Calculated properties

isolated Ru(ads) on biaxially strained Cu(111) (ε = −3%, compressive) by r2SCAN+rVV10 -> shortest interatomic distance to Cu at the top of the lowest hopping barrier 2.42 angstrom, hTS of the easiest hop (zero at the clean surface's outermost atom) 1.91 angstrom, Bader charge at the transition state of the lowest-barrier hop 0.14 e, magnitude of the adatom's Hirshfeld magnetic moment (spin only) at the easiest hop's transition state 2.60 μ_B